DFT results

| Crystal | System | Method | Remark | E_seg at the most stable site (reference: most stable site in bulk Mo, negative = bound) [eV] |
|---|---|---|---|---|
| bcc Mo Σ5 (310)[001] symmetrical tilt grain boundary containing Ni | 1.27 solute atoms/nm² | RPBE | the same calculation in r2SCAN missed its lab check | -0.67 |